{"compound": "SrAsH", "space_group": "P21/m", "method": "PET-OMAD-S (machine-learned potential)", "remark": "without LO-TO splitting", "maximum zone-center phonon frequency (no LO-TO splitting) [cm-1]": 1881}
{"compound": "Mg2La4TlGaN2", "space_group": "I4/mmm", "method": "PET-OMat-S (machine-learned potential)", "volume [Å³/atom]": 24}
{"compound": "BaCu2As2 (barium copper arsenide)", "space_group": "P4/nmm", "system": "applied [001]–[100] shear of +2.4%", "method": "PET-OMAD-S (machine-learned potential)", "total energy per atom referenced to zero strain [meV per atom]": 1.702, "shearing stress [GPa]": 1.216}
{"compound": "MgSnN2 (magnesium tin nitride)", "space_group": "I41/amd", "method": "HSE06", "m_e* [m_0]": 0.21}
{"compound": "Ca4Zr3PbO12 (calcium zirconium lead oxide)", "space_group": "Im-3m", "method": "BEEF-vdW", "m_e* [m_0]": 0.37}
{"compound": "Mg2Cd3S4Se", "space_group": "Imm2", "system": "+1.5% biaxial strain parallel to (001)", "method": "r2SCAN", "remark": "without LO-TO splitting", "maximum zone-center phonon frequency (no LO-TO splitting) [cm-1]": 360}
{"compound": "Na7SbO6", "space_group": "R3", "method": "r2SCAN", "E_form [eV per atom]": -1.6}
{"compound": "In3GaAlSb5 (indium gallium aluminum antimonide)", "space_group": "R3m", "method": "HSE06", "theoretical band gap [eV]": 0.3}
{"compound": "In2Al4Se3S3", "space_group": "Cm", "method": "HSE06+D3(BJ)", "volume [Å³/atom]": 24}
{"compound": "Si2N2O", "space_group": "Cmc21", "system": "+0.8% biaxial strain in the (100) plane", "method": "evGW0@PBEsol", "theoretical band gap [eV]": 7.2}
{"compound": "Ca2Pd3Cu intermetallic", "space_group": "R-3m", "method": "MACE-MPA-0 (machine-learned potential)", "volume [Å³/atom]": 19}
{"compound": "ScZrRuZn intermetallic", "space_group": "F-43m", "method": "MACE-MPA-0 (machine-learned potential)", "softest optical mode frequency at q = 0 (negative if unstable) [cm-1]": 93.67}